aqueous [Ga(C4H4O6)(H2O)4]⁺, octahedral, singlet, ligand bound by 1 alcohol O and 1 carboxyl O, protonated at alcohol O and carboxyl O; ligand, in any protonation state: L-tartrate
functional: B3LYP-D4/C-PCM with 12 explicit outer waters
mean bond length from Ga to the ligand's alcohol O: 1.918 Å
average distance from gallium to the coordinated carboxyl oxygen: 2.000 Å
mean Ga–O(H2O) bond length: 2.026 Å
number of solute–outer water hydrogen bonds with the solute as donor: 8
number of hydrogen bonds accepted from outer-sphere water molecules: 6